| compound | symmetry | system | theory | result |
|---|---|---|---|---|
| nickel monogermanide | C2/m, No. 12 | (001) in-plane biaxial strain of +1.5% | DFT (r2SCAN) | average DOS within approximately ±0.2 eV of the Fermi level 0.378 states/eV per atom; elastic strain energy 4.739 meV per atom; half-trace of the in-plane stress tensor (compression negative) 3.770 GPa |
| NbSn2 | I4/mmm, No. 139 | - | AM05 | average DOS within approximately ±0.2 eV of the Fermi level 0.391 states/eV per atom; mean carrier speed at the Fermi energy 5.864 10⁵ m/s |
| IrCu6 | R-3m | +1% uniaxial strain along [0001], other dimensions held | DFT (PBEsol) | average DOS within approximately ±0.2 eV of the Fermi level 0.411 states/eV per atom; elastic strain energy 1.041 meV per atom; uniaxial stress (tension positive) 3.299 GPa |
| Sr2FeTaO6 | P4/mmm, No. 123 | - | WC | average DOS within approximately ±0.2 eV of the Fermi level 0.262 states/eV per atom; spin polarisation near the Fermi level -46.55 %; largest local spin magnetic moment μ_spin 3.217 μ_B |
| PtSeTe | P6_3mc, No. 186 | - | rev-vdW-DF2 | average DOS within approximately ±0.2 eV of the Fermi level 0.558 states/eV per atom |
| trinickel carbide | P6_322, No. 182 | - | DFT-LDA | average DOS within approximately ±0.2 eV of the Fermi level 0.625 states/eV per atom |
| ZrNiSi3 | P2/m, No. 10 | - | DFT (PBEsol) | average DOS within approximately ±0.2 eV of the Fermi level 0.200 states/eV per atom; modulus of rigidity (Hill average) 96.84 GPa; VRH Young's modulus 241.4 GPa; VRH Poisson's ratio 0.246; speed of sound (longitudinal, polycrystalline) 7.389 km/s; polycrystalline shear wave velocity 4.287 km/s |
| Ge6Si3C | R3m, No. 160 | (0001) in-plane biaxial strain of -1.2% | GFN1-xTB (tight binding) | average DOS within approximately ±0.2 eV of the Fermi level 0.108 states/eV per atom |